Computed values

Mg2SnSiN4 in I-4 (+1.5% uniaxial strain along [100]) was studied in LDA, where its computed minimum direct band gap equals 2.537 eV.
Within HSE06@PBE, ordered In₀.₅Al₁.₅O₃ in R3, rhombohedral is found to have a computed minimum direct band gap of 5.255 eV.
Within PBE0, wurtzite InN in P63mc is found to have a computed minimum direct band gap of 1.092 eV. When it is measured, the band gap is 0.7 eV (wurtzite, 298 K, approximate).
ordered Si₀.₅Ge₀.₅ in P3̄m1, trigonal was studied in r²SCAN, where its computed minimum direct band gap equals 0.296 eV.
ordered Hf₀.₅Ti₀.₅O₂ in I4̄m2, tetragonal (uniaxial strain ∥ [001]: +1%) was studied in RPBE, where its computed minimum direct band gap equals 2.460 eV.
Within HSE06, BeZnS2 in P3m1 is found to have a computed minimum direct band gap of 4.229 eV.
Li₂GeS₃ in Cc, monoclinic (applied [001]–[010] shear of +3.38%) was studied in PBE+D3(BJ), where its computed minimum direct band gap equals 2.354 eV.
ordered Ge₀.₇₅Si₀.₂₅O₂ in C2/m, monoclinic (ε = -2.4% along [100], all other strain components zero) was studied in HSE06, where its computed minimum direct band gap equals 4.633 eV.